When tetragonal NaTaCl6 (P42/m, tetragonal) is calculated with HSE, the computed direct gap E_g^dir is 3.97 eV.

We ran GGA-PBE on tetragonal LaCoGe (P4/nmm, tetragonal) and found that its maximum local magnetic moment is 0.53 μB, its saturation magnetization is 0.08 T, its abs(P(E_F)) is 14 % and its FM stabilisation energy against the most favourable competing order is 1 meV per magnetic atom.

When tetragonal Mn(BF4)F (I-4, tetragonal) is calculated with r2SCAN+U+rVV10, the heat of formation is -3.02 eV/atom.

We ran HSE on cubic Y3Au3Sb4 (I-43d, cubic) and found that its computed direct gap E_g^dir is 1.13 eV.

We ran r²SCAN on hexagonal CaYAu2Si2 (P-6m2, hexagonal) and found that its shear modulus is 30 GPa and its Young's modulus is 77 GPa.

When cubic SrMoO3 (Pm-3m, cubic) (double counting: following, kelvin: 600) is calculated with PBEsol+DMFT at 600 K, the magnetic-ion PDOS normalized to the total DOS at the poorer DMFT gap edge (0 when the gap is absent or determined by a wide band) is 0.0 %.

When cubic Li3GaBr4 (Pm-3m, cubic) is calculated with r2SCAN+rVV10, the volume is 23.4 Å3/atom.

We ran GGA-PBE on trigonal LiVCl3 (P-3m1, trigonal) and found that its volume is 31.8 Å3/atom.

When orthorhombic W2Mo2B3 (Imm2, orthorhombic) is calculated with r²SCAN, the shear modulus is 200.9 GPa and the Young's modulus is 499 GPa.

We ran a learned potential, at 300 K with vibrations, on a structure that the potential relaxed and DFT didn't on trigonal K2BaTe2 (P-3m1, trigonal) and found that its volume at 300 K from a machine-learned potential including vibrational effects is 42.92 Å3/atom.

We ran r2SCAN+U on orthorhombic Li4Ni3Fe4O11 (Imm2, orthorhombic) and found that its maximum local magnetic moment is 3.92 μB, its saturation magnetization is 0.00 T and its FM stabilisation energy against the most favourable competing order is -164 meV per magnetic atom.

We ran r2SCAN+U on TlMnWCl6 (P-6) and found that its magnetic moment is 0.00 Bohr magnetons per atom.

When triclinic SiC2F5 (P-1, triclinic) is calculated with r2SCAN+rVV10, the volume is 13.8 Å3/atom.

When BaHfF6 (Cmme) is calculated with r2SCAN+rVV10, the magnetic moment is 0.00 Bohr magnetons per atom.

We ran r²SCAN on rhombohedral Sr4MnTe5 (R-3m, rhombohedral) and found that its maximum local magnetic moment is 4.25 μB, its saturation magnetization is 0.00 T and its FM stabilisation energy against the most favourable competing order is -60 meV per magnetic atom.

When CsCl-type LiAg (Pm-3m, cubic) is calculated with r²SCAN, the shear modulus is 13 GPa and the Young's modulus is 36 GPa.

Experimentally, Fe2O3 (R-3c) has an ordered moment of 5 μB (α, corundum, for Fe) and a saturation magnetisation of 0.00276 T (hematite (α), weak moment from spin canting). When hematite (Fe2O3) is calculated with GGA-PBE, the maximum local magnetic moment is 3.32 μB, the saturation magnetization is 0.00 T and the FM stabilisation energy against the most favourable competing order is -222 meV per magnetic atom.

When hexagonal LiFe3Co3P4 (P-6m2, hexagonal) is calculated with r²SCAN, the maximum local magnetic moment is 2.17 μB, the saturation magnetization is 0.00 T, the abs(P(E_F)) is 0.0 % and the FM stabilisation energy against the most favourable competing order is -86.1 meV per magnetic atom.

When orthorhombic Rb2As3 (Fmmm, orthorhombic) is calculated with HSEsol, the volume is 34.7 Å3/atom.

Experimentally, AgAuS (petrovskaite) has a density of 9.44 g/cm³ (X-ray density). We ran r2SCAN+rVV10 on orthorhombic AgAuS (Cmcm, orthorhombic) and found that its density is 9.23 g/cc, its formation energy with respect to competing phases is 9 meV/atom and its cohesive energy is 3.45 eV/atom.

We ran r2SCAN+rVV10 on tetragonal RbAgTe2 (I4/mmm, tetragonal) and found that its magnetic moment is 0.00 Bohr magnetons per atom.

When rhombohedral YZnPO (R-3m, rhombohedral) is calculated with r2SCAN+rVV10, the heat of formation is -2.11 eV/atom.

When GdPtCu3Be (R3m) is calculated with r²SCAN, the heat of formation is -0.38 eV/atom.

We ran r²SCAN on Sc2Zr7In (P21/m) and found that its maximum local magnetic moment is 0.38 μB, its saturation magnetization is 0.06 T, its abs(P(E_F)) is 6 % and its FM stabilisation energy against the most favourable competing order is 2 meV per magnetic atom.